Computed values

formula  symmetry  case  functional  work function [eV]
Al1 Pd1 Zr2(1 1 0) surface  P4/mmm  8.5 Å film  DFT-r2SCAN  3.81